[HSE06 hybrid DFT] TaNb3O10 (No. 6) (remark: doubtful: it includes the strain energy of another functional's geometry): excess enthalpy over a mechanical mixture of Pmmn Ta2O5 and Pmmn Nb2O5 = 1.293 meV per atom